DFT results

Ti in place of Mo at the interface of MoSi2(110) on Si(001), 1.12×10¹⁴ per cm² by DFT-HSE06 (remark: another sort of site lies lower; an idealized interface; the same calculation in r2SCAN failed its lab check) → energy relative to the main interface site (in place of Si, in the first atomic layer of MoSi2) -0.17 eV, energy relative to the main interface site (in place of Mo, in the second atomic layer of MoSi2) -0.01 eV, energy relative to the main interface site (in place of Mo, in the interior of MoSi2) 0.49 eV
hexagonal WS2(0001)/orthorhombic BaPbO3(110) interface by r2SCAN+rVV10 → work of separation 0.30 J/m², shortest distance across 3.19 Å, interface dipole 0.30 eV
AlP/In0.25Al0.6875Ga0.0625P on GaP(001) by HSE06+SOC → electron barrier from the first layer into the second 0.117 eV, hole barrier from the first layer into the second -0.295 eV, calculated first layer's gap 2.204 eV, calculated second layer's gap 2.026 eV
La(001) on BN(0001) (layered boron nitride structure) by r2SCAN+rVV10 (remark: this method failed its lab check) → work of separation 0.36 J/m², work of adhesion (at most twice the metal's surface energy) 0.36 J/m², contact angle 125 degrees
cubic ZrB12(100) on an orthorhombic ZrO2(100) substrate by r2SCAN+rVV10 with HSE06 band edges (remark: this method failed a lab check: a barrier's change between two metals on one substrate) → electron barrier 1.74 eV, hole barrier 3.77 eV
film of crystalline CuW on amorphous HfSiO4, with 7 O/nm² at the interface by DFT-r2SCAN (remark: a learned potential made the glass) → work function of the parted electrode 5.407 eV, unrelaxed work of separation 1.215 J/m²
Zr5Si3 deposited on In2AsP(001) by r2SCAN with HSE06 band edges (remark: this method failed a lab check: a barrier's change between two contacts on one III–V crystal; this method failed a lab check: a barrier's change between two nitrides or other such compounds on Si or Ge) → electron barrier -0.02 eV, hole barrier 0.77 eV
film of Cd3Ni on amorphous Al2O3 by DFT-r2SCAN (remark: a learned potential made the glass; this method failed a lab check: effective work function on HfO₂) → effective work function 3.801 eV
tetragonal WSi2(001) on an orthorhombic BiGaO3(100) substrate by r2SCAN+rVV10 with HSE06 band edges (remark: this method failed a lab check: a barrier's change between two metals on one substrate) → electron barrier 0.34 eV, hole barrier 2.60 eV
Bi on AlGaN2(0001) by r2SCAN with HSE06 band edges (remark: this method failed its lab check) → electron barrier 1.45 eV, hole barrier 2.74 eV
cubic NiAl(110) on an orthorhombic RuSb2(010) substrate by r2SCAN+rVV10 with HSE06 band edges (remark: this method failed a lab check: a barrier's change between two metals on one substrate) → electron barrier -0.09 eV, hole barrier 0.61 eV
SbI3 on GaSe by r2SCAN+rVV10 with HSE06 band edges → electron barrier from the lower sheet into the upper -0.675 eV
As_Si at the PtSi(110)/Si(111) interface, areal density 1.3 × 10¹⁴ cm⁻² by DFT-r2SCAN (remark: a nearly equal site gives another shift; the Fermi level reaches a band edge; an idealized interface; this method failed its lab check) → shift of the electron barrier (doped less clean) -0.36 eV
TaN(10−11) (ε-TaN structure)/Sn(100) interface by r2SCAN+rVV10 → work of separation 1.78 J/m², work of adhesion (at most twice the metal's surface energy) 1.19 J/m², contact angle 0 degrees, spacing 1.94 Å
Sr(111) on Nb2C(0001) (anti-CdI2 structure) by r2SCAN+rVV10 → work of separation 2.01 J/m², work of adhesion (at most twice the metal's surface energy) 0.86 J/m², contact angle 0 degrees, spacing 3.00 Å
bilayer with WSeTe on top of PdSe2 by r2SCAN+rVV10 with HSE06 band edges (remark: this method failed a lab check: barrier for holes) → hole barrier from the lower sheet into the upper -1.177 eV
RhTe2 deposited on Ge(001) by r2SCAN with HSE06 band edges (remark: this method failed its lab check) → electron barrier 0.67 eV, hole barrier -0.02 eV
I-42m Cu2CdGeSe4(103) on Cm AlGa3N4(010) [wurtzite (11-20)] by r2SCAN+rVV10 with HSE06 band edges → valence offset (film less substrate) 1.57 eV, conduction offset (film less substrate) -1.34 eV
Pd(001) on Y2SiO5(−111) (X2 oxyorthosilicate structure) by r2SCAN+rVV10 (remark: this method failed a lab check: a work of adhesion's change between two substrates) → work of separation 1.37 J/m², work of adhesion (at most twice the metal's surface energy) 1.37 J/m², contact angle 110 degrees
orthorhombic CaZrO3(010)/cubic VN(100) interface by r2SCAN+rVV10 (remark: an idealized interface; this method failed its lab check) → inverse interface capacitance with frozen ions 0.5 m²/F, added equivalent oxide thickness with frozen ions 0.2 Å
cubic NiMnSb(110)/tetragonal AgGaSe2(101) interface by r2SCAN+rVV10 (remark: this method failed a lab check: work of separation) → work of separation 1.13 J/m²
amorphous Ti0.6Hf0.4O2 on Si by DFT-r2SCAN (remark: a learned potential made the glass; this method failed its lab check) → insulator density 5.607 g/cm³, insulator's optical permittivity 4.509
Si in place of Ga at the interface of NiAl(001) on GaAs(001), 1.56×10¹⁴ per cm² by DFT-r2SCAN (remark: the reference site may not be converged; a lone dopant may differ; an idealized interface; this method failed its lab check on Si and Ge) → segregation energy (from the interior of GaAs) -0.76 eV
As substituting for Si at the type-A CoSi2(111)/Si(111) interface, areal density 1.95 × 10¹⁴ cm⁻² by DFT-HSE06 (remark: an idealized interface; the same calculation in r2SCAN failed its lab check) → electron barrier 0.16 eV, hole barrier 1.00 eV
tetragonal Nb3B2(100)/tetragonal BaAu2O4(101) interface by r2SCAN+rVV10 → shortest distance across 1.41 Å, interface dipole -0.54 eV
CaMoO4(112) (scheelite structure)/Ag(111) interface by r2SCAN+rVV10 (remark: this method failed a lab check: a work of adhesion's change between two substrates) → work of separation 0.53 J/m², work of adhesion (at most twice the metal's surface energy) 0.53 J/m², contact angle 125 degrees
cubic K(111)/rhombohedral GeSb2Te4(0001) interface by r2SCAN+rVV10 (remark: this method failed a lab check: work of separation) → work of separation 0.68 J/m²
IrGe deposited on CdSe(0001) by DFT-r2SCAN → interface energy 1.00 J/m²
orthorhombic InS(010)/cubic AlAs(110) interface by r2SCAN+rVV10 → work of separation 1.28 J/m², shortest distance across 2.23 Å, interface dipole 1.11 eV
P-421c Pd4S(001) on Fm-3m CaS(100) by r2SCAN+rVV10 (remark: this method failed a lab check: work of separation) → work of separation 1.43 J/m²
cubic AlP(110)/tetragonal CdZnTe2(100) [zincblende (110)] interface by r2SCAN+rVV10 → work of separation 0.50 J/m², shortest distance across 2.50 Å, interface dipole 0.19 eV
TaN(10-10) (P-62m)/hexagonal YCu5(0001) interface by r2SCAN+rVV10 → work of separation 3.52 J/m², shortest distance across 1.99 Å, contact potential -0.28 eV